DFT results

We ran DFT (r2SCAN) on ordered MnAl$_{1.5}$Ga$_{1.5}$ (C222) (+1.2% biaxial strain parallel to (001)) and found that its net moment is 0.55 μB/atom.

When NpSi$_2$ (C2/c) is calculated with DFT-PBEsol, the net moment is 0.00 μB/atom.

We ran revTPSS on Co$_3$PO$_8$ (R-3m) (at a pressure of 20 GPa) and found that its net moment is 0.17 μB/atom.

We ran hybrid DFT (HSE06) on NiIrBa$_2$O$_6$ (Fm-3m) and found that its net moment is 0.50 μB/atom.

We ran DFT (r2SCAN) on CrNb2CN2 (I4/mmm) and found that its net moment is 0.36 μB/atom.

When KUCuS3 (Cmcm) is calculated with DFT-PBEsol, the net moment is 0.33 μB/atom.

We ran r2SCAN+rVV10 on Co$_2$Te (Cmcm) and found that its net moment is 0.98 μB/atom.

When Pt$_2$MoTe$_6$ (C2/m) is calculated with DFT (LDA), the net moment is 0.21 μB/atom.

We ran DFT-PBEsol on AlVTi$_5$C$_3$ (R3m) (under uniaxial strain of +1% in the [0001] direction, other dimensions fixed) and found that its net moment is 0.04 μB/atom.

We ran DFT (LDA) on MnCa$_2$I$_6$ (R-3) and found that its net moment is 0.56 μB/atom.

When NiIrMnTa (Pmmm) (using the VMnIrNi cell parameters) is calculated with hybrid DFT (HSE06), the net moment is 0.68 μB/atom.

We ran DFT-PBEsol on AlCu$_3$Co$_4$ (Cm) and found that its net moment is 0.64 μB/atom.

We ran SCAN+rVV10 on Sc2MnFeIr2Al2 (P-4m2) and found that its net moment is 0.43 μB/atom.

When CrMgH$_6$ (R-3) is calculated with DFT (r2SCAN), the net moment is 0.29 μB/atom.

When CuCo$_3$Ti$_2$ (R-3m) is calculated with mBEEF (remark: doubtful), the net moment is 0.28 μB/atom.

We ran DFT (LDA) on Cr3AgO8 (C2/m) and found that its net moment is 0.25 μB/atom.